Relaxed structures from a DFT study of the reaction O-V(NEtMe)3* → O-VH(NEtMe)2* + MeN=CHMe (β-hydride elimination; following O-H* + V(NEtMe)4 → O-V(NEtMe)3* + HNEtMe; the grafted V is bonded to one O of the surface) on α-cristobalite SiO2(101) with 4.9 single silanols per nm²

They can include metastable forms and reference structures, such as a clean host or a free molecule. Learned potentials proposed many of the starting structures, and made any amorphous part.

A slab (C6H32N2O64Si32V, net moment 1 μB), relaxed in r2SCAN+rVV10 with the first 40 atoms held:
137
Lattice="12.8567 0 0 -2.0524 12.6918 0 0 0 27.5" pbc="T T F"
H 7.08 2.814 6
H 3.353 5.987 6
H -0.375 9.16 6
H 8.755 12.333 6
H 1.73 0.184 6.474
H 10.859 3.357 6.474
H 7.132 6.53 6.474
H 3.405 9.703 6.474
O 5.86 1.102 7.332
O 2.133 4.275 7.332
O 11.262 7.448 7.332
O 7.535 10.621 7.332
Si 6.589 2.542 7.355
Si 2.862 5.715 7.355
Si -0.866 8.888 7.355
Si 8.264 12.061 7.355
Si 2.254 0.294 7.843
O 9.266 0.518 7.774
Si 11.383 3.467 7.843
O 5.539 3.691 7.774
Si 7.656 6.64 7.843
O 1.812 6.864 7.774
Si 3.929 9.813 7.843
O 10.942 10.037 7.774
O 0 2.816 7.898
O 9.129 5.989 7.898
O 5.402 9.162 7.898
O 1.675 12.335 7.898
Si 5.232 0.017 8.345
O 2.383 1.84 8.29
Si 1.505 3.19 8.345
O 11.512 5.013 8.29
Si 10.634 6.363 8.345
O 7.785 8.186 8.29
Si 6.907 9.536 8.345
O 4.058 11.358 8.29
O 7.806 2.577 8.414
O 4.078 5.75 8.414
O 0.351 8.923 8.414
O 9.48 12.096 8.414
Si 10.777 11.239 8.848
Si 9.109 1.721 8.851
O 10.408 2.679 8.863
Si 5.378 4.892 8.854
O 6.68 5.848 8.864
Si 1.65 8.066 8.855
O 2.954 9.019 8.863
O -0.775 12.191 8.865
O 5.234 0.609 9.849
O 1.524 3.833 9.824
O 10.668 7.014 9.818
O 6.926 10.176 9.822
O 10.542 10.661 10.335
O 8.945 1.157 10.354
O 5.191 4.323 10.356
O 1.46 7.5 10.358
O 9.191 5.341 11.196
Si 9.977 6.755 11.244
O 5.427 8.542 11.236
Si 4.599 0.396 11.32
O 0.126 2.134 11.251
Si 0.872 3.571 11.271
Si 6.236 9.948 11.257
O 1.724 11.698 11.368
O 3.613 1.64 11.638
O -0.173 4.756 11.617
O 8.945 7.95 11.573
O 5.248 11.178 11.582
Si 9.423 1.387 11.886
Si 5.668 4.549 11.889
Si 1.917 7.708 11.9
Si 11.049 10.833 11.86
O -0.353 10.175 12.038
O 7.14 3.94 12.139
O 10.89 0.772 12.15
O 5.782 6.121 12.245
O 3.387 7.089 12.152
O 9.538 2.956 12.255
O 2.024 9.258 12.318
O -1.67 12.389 12.274
O 5.773 0.423 12.434
Si 12.448 1.1 12.389
O 2.034 3.62 12.394
Si 8.687 4.32 12.357
O 11.127 6.758 12.383
Si 4.93 7.487 12.369
O 7.394 9.934 12.386
Si 1.155 10.625 12.453
Si -0.405 5.9 12.741
Si 8.71 9.066 12.722
O 8.359 0.631 12.827
Si 3.36 2.77 12.769
O 0.862 6.898 12.83
O 9.983 10.059 12.808
Si 5.074 12.283 12.763
O 4.622 3.779 12.853
O 8.921 5.04 13.806
O 5.152 8.168 13.838
O -0.16 1.774 13.852
O 1.247 11.232 13.931
H 9.823 4.984 14.15
H 6.071 8.211 14.14
O 8.383 8.33 14.14
H 0.758 1.765 14.163
O 2.986 2.088 14.2
O -0.752 5.207 14.178
H 8.682 7.418 14.242
H 4.785 10.61 14.197
O 4.987 11.551 14.202
H -0.368 4.341 14.353
H 3.476 1.311 14.489
H 11.161 8.588 14.461
H 10.173 10.761 15.118
H 1.9 6.964 15.281
H -0.22 8.061 15.251
C -1.153 8.61 15.414
N -0.815 9.989 15.735
V 0.881 10.634 15.655
H 4.059 9.294 15.812
C 10.912 10.887 15.914
H -1.598 11.923 15.912
H 3.458 10.953 15.981
H 3.475 7.118 16.062
H 10.748 6.861 16.224
C 2.405 7.018 16.248
N 2.04 9.471 16.434
C 3.412 9.948 16.408
C 10.875 7.913 16.487
H 9.886 8.364 16.576
H 2.242 6.074 16.773
H 0.893 11.871 16.762
H 10.42 10.716 16.877
C 1.861 8.18 17.077
H 0.797 8.037 17.268
H 3.817 10.007 17.425
H 11.365 7.965 17.461
H 2.36 8.206 18.055

A slab (C6H32N2O64Si32V, net moment 1 μB), relaxed in r2SCAN+rVV10 with the first 40 atoms held:
137
Lattice="12.8567 0 0 -2.0524 12.6918 0 0 0 27.5" pbc="T T F"
H 7.08 2.814 6
H 3.353 5.987 6
H -0.375 9.16 6
H 8.755 12.333 6
H 1.73 0.184 6.474
H 10.859 3.357 6.474
H 7.132 6.53 6.474
H 3.405 9.703 6.474
O 5.86 1.102 7.332
O 2.133 4.275 7.332
O 11.262 7.448 7.332
O 7.535 10.621 7.332
Si 6.589 2.542 7.355
Si 2.862 5.715 7.355
Si -0.866 8.888 7.355
Si 8.264 12.061 7.355
Si 2.254 0.294 7.843
O 9.266 0.518 7.774
Si 11.383 3.467 7.843
O 5.539 3.691 7.774
Si 7.656 6.64 7.843
O 1.812 6.864 7.774
Si 3.929 9.813 7.843
O 10.942 10.037 7.774
O 0 2.816 7.898
O 9.129 5.989 7.898
O 5.402 9.162 7.898
O 1.675 12.335 7.898
Si 5.232 0.017 8.345
O 2.383 1.84 8.29
Si 1.505 3.19 8.345
O 11.512 5.013 8.29
Si 10.634 6.363 8.345
O 7.785 8.186 8.29
Si 6.907 9.536 8.345
O 4.058 11.358 8.29
O 7.806 2.577 8.414
O 4.078 5.75 8.414
O 0.351 8.923 8.414
O 9.48 12.096 8.414
Si 10.777 11.238 8.848
Si 9.109 1.721 8.852
O 10.408 2.679 8.863
Si 5.378 4.893 8.854
O 6.68 5.847 8.864
Si 1.65 8.066 8.856
O 2.954 9.019 8.864
O -0.775 12.19 8.865
O 5.24 0.616 9.847
O 1.522 3.83 9.826
O 10.671 7.014 9.817
O 6.927 10.174 9.823
O 10.538 10.661 10.335
O 8.945 1.16 10.356
O 5.189 4.326 10.357
O 1.456 7.5 10.358
O 9.199 5.335 11.192
Si 9.98 6.752 11.242
O 5.433 8.536 11.24
Si 4.6 0.392 11.313
O 0.125 2.131 11.258
Si 0.872 3.569 11.274
Si 6.24 9.943 11.258
O 1.728 11.691 11.339
O 3.61 1.63 11.638
O -0.17 4.757 11.621
O 8.942 7.943 11.567
O 5.25 11.172 11.583
Si 9.421 1.386 11.889
Si 5.666 4.547 11.891
Si 1.916 7.707 11.899
Si 11.047 10.827 11.861
O -0.35 10.175 12.029
O 7.14 3.941 12.135
O 3.385 7.087 12.147
O 10.888 0.771 12.156
O 9.535 2.954 12.264
O 5.777 6.117 12.257
O 2.026 9.258 12.316
O -1.676 12.383 12.278
O 5.769 0.41 12.433
Si 12.446 1.096 12.394
O 2.038 3.616 12.393
Si 8.687 4.321 12.355
O 11.129 6.76 12.382
Si 4.927 7.486 12.373
O 7.4 9.932 12.385
Si 1.158 10.627 12.431
Si -0.405 5.901 12.744
Si 8.712 9.055 12.721
O 8.355 0.629 12.827
Si 3.36 2.761 12.768
O 0.862 6.901 12.835
O 9.99 10.042 12.81
Si 5.072 12.276 12.763
O 4.625 3.768 12.853
O 8.914 5.051 13.801
O 5.136 8.171 13.841
O -0.16 1.766 13.859
O 1.258 11.257 13.9
O 8.385 8.31 14.134
H 0.759 1.763 14.166
O 2.981 2.081 14.198
H 9.815 4.998 14.15
O -0.756 5.212 14.18
H 8.649 7.384 14.211
H 6.051 8.216 14.152
H 4.781 10.603 14.197
O 4.99 11.543 14.202
H -0.367 4.351 14.365
H 3.463 1.3 14.49
H 11.018 8.605 14.613
H 10.134 10.786 15.123
H -0.264 8.125 15.259
H 1.79 7.05 15.469
C -1.169 8.698 15.473
V 0.855 10.736 15.634
N -0.838 10.088 15.717
H -1.627 12.01 15.765
H 3.992 9.321 15.868
C 10.879 10.981 15.901
H 3.455 11.007 15.979
H 3.346 7.176 16.293
H 11.197 8.238 16.339
C 2.267 7.13 16.449
C 3.373 10.02 16.442
N 1.984 9.598 16.492
H 0.847 12.028 16.68
H 2.048 6.222 17.012
C 1.753 8.353 17.204
C 10.247 10.849 17.282
H 0.682 8.257 17.389
H 9.862 9.842 17.446
H 9.411 11.544 17.378
H 3.785 10.101 17.455
H 10.98 11.073 18.057
H 2.242 8.416 18.186

A slab (C6H32N2O64Si32V, net moment 1 μB), relaxed in r2SCAN+rVV10 with the first 40 atoms held:
137
Lattice="12.8567 0 0 -2.0524 12.6918 0 0 0 27.5" pbc="T T F"
H 7.08 2.814 6
H 3.353 5.987 6
H -0.375 9.16 6
H 8.755 12.333 6
H 1.73 0.184 6.474
H 10.859 3.357 6.474
H 7.132 6.53 6.474
H 3.405 9.703 6.474
O 5.86 1.102 7.332
O 2.133 4.275 7.332
O 11.262 7.448 7.332
O 7.535 10.621 7.332
Si 6.589 2.542 7.355
Si 2.862 5.715 7.355
Si -0.866 8.888 7.355
Si 8.264 12.061 7.355
Si 2.254 0.294 7.843
O 9.266 0.518 7.774
Si 11.383 3.467 7.843
O 5.539 3.691 7.774
Si 7.656 6.64 7.843
O 1.812 6.864 7.774
Si 3.929 9.813 7.843
O 10.942 10.037 7.774
O 0 2.816 7.898
O 9.129 5.989 7.898
O 5.402 9.162 7.898
O 1.675 12.335 7.898
Si 5.232 0.017 8.345
O 2.383 1.84 8.29
Si 1.505 3.19 8.345
O 11.512 5.013 8.29
Si 10.634 6.363 8.345
O 7.785 8.186 8.29
Si 6.907 9.536 8.345
O 4.058 11.358 8.29
O 7.806 2.577 8.414
O 4.078 5.75 8.414
O 0.351 8.923 8.414
O 9.48 12.096 8.414
Si 9.11 1.722 8.847
Si 10.777 11.239 8.845
O 10.408 2.681 8.862
Si 5.377 4.89 8.852
O 6.678 5.848 8.863
Si 1.651 8.064 8.857
O 2.953 9.02 8.863
O -0.775 12.19 8.866
O 5.236 0.618 9.847
O 1.524 3.839 9.822
O 10.669 7.019 9.817
O 6.913 10.169 9.83
O 8.958 1.151 10.347
O 5.196 4.287 10.34
O 10.532 10.66 10.329
O 1.47 7.49 10.358
O 9.185 5.363 11.2
Si 9.981 6.77 11.246
Si 4.593 0.403 11.313
O 0.134 2.148 11.258
Si 0.879 3.585 11.273
O 5.425 8.566 11.286
Si 6.237 9.966 11.278
O 1.736 11.695 11.346
O 3.598 1.637 11.637
O -0.165 4.771 11.623
O 8.957 7.973 11.576
O 5.276 11.214 11.614
Si 11.06 10.837 11.846
Si 9.452 1.398 11.87
Si 5.683 4.527 11.867
Si 1.934 7.7 11.898
O -0.345 10.166 11.998
O 10.911 0.771 12.149
O 7.156 3.919 12.125
O 9.572 2.97 12.22
O 5.8 6.105 12.177
O 3.4 7.078 12.159
O -1.643 12.394 12.248
Si 8.698 4.319 12.347
O 2.036 9.255 12.297
O 5.763 0.444 12.435
Si 12.469 1.1 12.387
O 2.046 3.635 12.391
O 11.132 6.771 12.386
Si 4.949 7.462 12.383
O 7.407 9.961 12.402
Si 1.161 10.614 12.417
Si -0.398 5.916 12.746
Si 8.725 9.087 12.725
O 8.383 0.66 12.821
Si 3.365 2.773 12.768
O 4.64 3.767 12.844
O 0.873 6.907 12.837
O 9.998 10.08 12.811
Si 5.073 12.338 12.77
O 8.927 5.015 13.807
O -0.138 1.751 13.86
O 5.196 8.036 13.882
O 1.227 11.225 13.894
H 9.832 4.963 14.145
O 8.395 8.358 14.147
H 0.782 1.753 14.163
O 2.978 2.107 14.202
O -0.753 5.23 14.185
H 6.118 8.079 14.168
O 4.882 11.676 14.235
H 8.747 7.47 14.283
H -0.328 4.39 14.391
H 3.485 1.363 14.544
H 11.15 8.754 14.495
H 5.612 11.156 14.578
H 10.14 10.927 15.141
H -0.243 8.24 15.311
C -1.182 8.781 15.457
H 3.508 10.435 15.513
V 0.861 10.767 15.637
H 3.673 8.711 15.804
N -0.855 10.165 15.784
C 10.864 11.051 15.954
H -1.653 12.089 15.966
H 10.699 7.022 16.222
C 3.317 9.647 16.243
H 1.179 6.931 16.327
C 10.83 8.068 16.509
H 9.843 8.521 16.599
N 1.901 9.597 16.564
H 0.965 12.138 16.574
H 10.35 10.867 16.904
H 2.808 6.976 17.006
H 3.908 9.862 17.143
C 1.759 7.19 17.215
H 11.311 8.089 17.488
C 1.545 8.65 17.607
H 0.501 8.819 17.871
H 1.442 6.538 18.031
H 2.142 8.878 18.501

A slab (C6H32N2O64Si32V, net moment 1 μB), relaxed in r2SCAN+rVV10 with the first 40 atoms held:
137
Lattice="12.8567 0 0 -2.0524 12.6918 0 0 0 27.5" pbc="T T F"
H 7.08 2.814 6
H 3.353 5.987 6
H -0.375 9.16 6
H 8.755 12.333 6
H 1.73 0.184 6.474
H 10.859 3.357 6.474
H 7.132 6.53 6.474
H 3.405 9.703 6.474
O 5.86 1.102 7.332
O 2.133 4.275 7.332
O 11.262 7.448 7.332
O 7.535 10.621 7.332
Si 6.589 2.542 7.355
Si 2.862 5.715 7.355
Si -0.866 8.888 7.355
Si 8.264 12.061 7.355
Si 2.254 0.294 7.843
O 9.266 0.518 7.774
Si 11.383 3.467 7.843
O 5.539 3.691 7.774
Si 7.656 6.64 7.843
O 1.812 6.864 7.774
Si 3.929 9.813 7.843
O 10.942 10.037 7.774
O 0 2.816 7.898
O 9.129 5.989 7.898
O 5.402 9.162 7.898
O 1.675 12.335 7.898
Si 5.232 0.017 8.345
O 2.383 1.84 8.29
Si 1.505 3.19 8.345
O 11.512 5.013 8.29
Si 10.634 6.363 8.345
O 7.785 8.186 8.29
Si 6.907 9.536 8.345
O 4.058 11.358 8.29
O 7.806 2.577 8.414
O 4.078 5.75 8.414
O 0.351 8.923 8.414
O 9.48 12.096 8.414
Si 10.777 11.239 8.849
Si 9.109 1.72 8.853
O 10.409 2.678 8.863
Si 5.377 4.892 8.856
O 6.68 5.846 8.864
Si 1.649 8.064 8.853
O 2.953 9.018 8.865
O -0.774 12.19 8.865
O 5.226 0.631 9.845
O 1.519 3.853 9.809
O 10.675 7.01 9.819
O 6.94 10.169 9.826
O 1.444 7.48 10.346
O 10.547 10.67 10.342
O 8.949 1.157 10.359
O 5.189 4.326 10.361
O 0.169 2.118 11.237
O 9.228 5.314 11.2
Si 9.999 6.737 11.249
O 5.474 8.498 11.226
Si 4.614 0.38 11.322
Si 0.885 3.573 11.257
Si 6.268 9.912 11.264
O 1.767 11.662 11.313
O -0.18 4.734 11.619
O 8.958 7.922 11.584
O 5.263 11.125 11.602
O 3.604 1.584 11.714
Si 9.437 1.365 11.891
Si 5.677 4.527 11.895
Si 1.926 7.67 11.88
Si 11.066 10.829 11.865
O -0.33 10.175 12.022
O 10.916 0.771 12.14
O 7.156 3.925 12.121
O 3.403 7.055 12.096
O 9.538 2.929 12.284
O 2.075 3.653 12.34
O 5.791 6.093 12.282
O 2.043 9.223 12.29
O -1.655 12.381 12.298
O 5.805 0.393 12.417
Si 12.473 1.103 12.384
Si 8.7 4.303 12.358
O 11.151 6.755 12.386
Si 4.937 7.461 12.356
O 7.426 9.906 12.394
Si 1.192 10.597 12.397
Si -0.393 5.879 12.746
Si 8.745 9.04 12.736
O 8.392 0.577 12.831
Si 3.354 2.768 12.791
O 0.886 6.864 12.829
O 10.02 10.034 12.818
Si 5.091 12.244 12.768
O 4.651 3.735 12.863
O -0.137 1.807 13.835
O 8.918 5.036 13.804
O 5.1 8.17 13.819
O 1.336 11.216 13.866
H 0.791 1.868 14.116
O 2.865 2.211 14.233
H 9.82 4.989 14.151
O -0.752 5.184 14.177
H 8.677 7.367 14.217
H 5.997 8.199 14.175
O 8.453 8.305 14.162
H 4.761 10.58 14.203
O 4.977 11.519 14.214
H -0.384 4.309 14.344
H 3.216 1.447 14.714
H 11.129 8.938 14.921
H 9.99 11.072 15.085
H -1.921 12.496 15.512
V 0.762 11.338 15.593
H -0.141 8.747 15.69
C -1.109 9.251 15.769
N -0.926 10.693 15.772
C 10.701 11.474 15.816
H 3.659 9.114 15.87
H 2.727 0.265 15.992
H 3.313 11.6 16.015
H 5.031 9.958 16.604
H 11.266 8.9 16.69
C 3.981 9.693 16.738
C 3.145 10.957 16.889
N 1.713 10.71 17.012
C 10.069 11.495 17.204
H 9.166 12.107 17.192
H 9.787 10.493 17.532
H 3.91 9.054 17.619
H 3.479 11.534 17.762
H 10.764 11.917 17.932
C 1.296 10.054 18.229
H 1.692 9.034 18.296
H 0.209 10.006 18.271
H 1.653 10.609 19.105

A slab (C6H32N2O64Si32V, net moment 1 μB), relaxed in r2SCAN+rVV10 with the first 40 atoms held:
137
Lattice="12.8567 0 0 -2.0524 12.6918 0 0 0 27.5" pbc="T T F"
H 7.08 2.814 6
H 3.353 5.987 6
H -0.375 9.16 6
H 8.755 12.333 6
H 1.73 0.184 6.474
H 10.859 3.357 6.474
H 7.132 6.53 6.474
H 3.405 9.703 6.474
O 5.86 1.102 7.332
O 2.133 4.275 7.332
O 11.262 7.448 7.332
O 7.535 10.621 7.332
Si 6.589 2.542 7.355
Si 2.862 5.715 7.355
Si -0.866 8.888 7.355
Si 8.264 12.061 7.355
Si 2.254 0.294 7.843
O 9.266 0.518 7.774
Si 11.383 3.467 7.843
O 5.539 3.691 7.774
Si 7.656 6.64 7.843
O 1.812 6.864 7.774
Si 3.929 9.813 7.843
O 10.942 10.037 7.774
O 0 2.816 7.898
O 9.129 5.989 7.898
O 5.402 9.162 7.898
O 1.675 12.335 7.898
Si 5.232 0.017 8.345
O 2.383 1.84 8.29
Si 1.505 3.19 8.345
O 11.512 5.013 8.29
Si 10.634 6.363 8.345
O 7.785 8.186 8.29
Si 6.907 9.536 8.345
O 4.058 11.358 8.29
O 7.806 2.577 8.414
O 4.078 5.75 8.414
O 0.351 8.923 8.414
O 9.48 12.096 8.414
Si 5.378 4.89 8.846
Si 10.773 11.239 8.848
Si 9.107 1.72 8.851
O 10.409 2.677 8.863
O 6.678 5.848 8.864
Si 1.651 8.064 8.857
O 2.952 9.022 8.864
O -0.773 12.185 8.867
O 5.249 0.632 9.84
O 1.545 3.83 9.825
O 10.68 7.014 9.818
O 6.906 10.179 9.828
O 5.197 4.271 10.326
O 10.497 10.683 10.338
O 8.936 1.154 10.353
O 1.483 7.483 10.358
O 0.149 2.1 11.21
O 9.228 5.329 11.198
Si 4.615 0.39 11.304
Si 0.888 3.542 11.263
Si 10.013 6.744 11.254
O 5.474 8.552 11.291
Si 6.278 9.958 11.297
O 1.783 11.664 11.296
O 3.598 1.602 11.65
O -0.159 4.72 11.616
O 8.989 7.937 11.603
O 5.299 11.177 11.684
Si 5.703 4.514 11.843
Si 11.059 10.826 11.846
Si 9.433 1.372 11.879
Si 1.956 7.673 11.898
O -0.333 10.164 11.902
O 10.901 0.741 12.113
O 7.173 3.897 12.096
O 5.827 6.087 12.149
O 9.577 2.939 12.25
O 3.433 7.075 12.156
Si 8.713 4.298 12.342
O 2.03 9.229 12.312
Si 1.162 10.594 12.348
O -1.651 12.377 12.295
O 5.775 0.437 12.431
Si 12.453 1.085 12.354
O 2.038 3.572 12.402
O 11.175 6.741 12.381
Si 4.989 7.449 12.379
O 7.476 9.946 12.384
Si -0.37 5.867 12.742
O 8.38 0.635 12.846
Si 3.389 2.758 12.763
O 4.656 3.759 12.819
O 0.911 6.849 12.83
Si 8.77 9.058 12.751
O 10.061 10.032 12.846
Si 5.068 12.307 12.825
O -0.19 1.817 13.803
O 8.913 5.011 13.799
O 1.16 11.253 13.809
O 5.237 7.989 13.884
H 0.722 1.843 14.122
H 6.142 8.215 14.135
O 3.063 2.126 14.23
H 9.812 4.969 14.154
O -0.714 5.163 14.174
H 8.682 7.399 14.246
O 8.435 8.327 14.168
H -0.408 4.257 14.29
O 4.903 11.619 14.273
H 3.721 1.557 14.64
H 4.175 11.878 14.86
H 2.873 7.909 15.052
H 1.447 0.172 15.154
H 3.613 9.494 15.186
H 10.632 10.971 15.399
H 9.848 12.549 15.539
H 0.596 7.615 15.586
V 1.422 11.082 15.591
C 3.013 8.759 15.733
N 1.713 9.343 16.035
C 10.556 11.869 16.016
H 2.753 12.062 15.956
C -0.941 12.546 16.145
C 0.682 8.379 16.369
H -0.284 8.875 16.474
H 4.739 7.887 16.674
N 0.094 11.672 16.688
H 1.032 0.757 16.767
C 3.78 8.313 16.971
H 10.147 11.589 16.987
H 0.905 7.867 17.312
H 3.232 7.553 17.53
H 3.964 9.163 17.631
C -0.093 11.279 18.071
H -1.012 10.699 18.209
H 0.749 10.673 18.402
H -0.154 12.165 18.714
